Computed values

- monoclinic VTi3Si3Ge (space group Pm): PBEsol mean bond length between the V site and its 12 nearest neighbours 2.722 angstrom